DFT results

- TiFe₄Rh [F4̄3m]: DFT-r2SCAN volume-normalised absorption cross-section of a small spherical particle in water over 400–700 nm 13 μm²/μm³, volume-normalised absorption cross-section of a small spherical particle in water over 700–1350 nm 3.4 μm²/μm³
- Hf₂MnCo [P4/mmm]: DFT-r2SCAN (remark: metallic, and in good metals electrons carry most of the heat) ratio of bulk modulus to shear modulus 2.06, speed of sound (longitudinal) 4.65 km s⁻¹, shear wave velocity 2.52 km s⁻¹, mean sound speed 2.82 km s⁻¹, θD 336 K, glass limit of κ_lat 0.87 W/m·K
- ZrFeIrAl [F-43m]: DFT-r2SCAN average volume per atom 14.8 A^3/atom
- Sr₂Ca₃Zn₂ [C2/m]: DFT-r2SCAN net spin moment 0.07 μ_B/atom